Calculated properties

formula & space group & functional & remark & excess enthalpy over a mechanical mixture of P1 Sb$_{4}$S$_{3}$Te$_{3}$ and P1 Sb$_{4}$Se$_{3}$Te$_{3}$ [meV atom⁻¹] \\
\hline
Sb4Se2STe3 & P1 & DFT (LDA) & doubtful: it includes the strain energy of another functional's geometry & 0.520 \\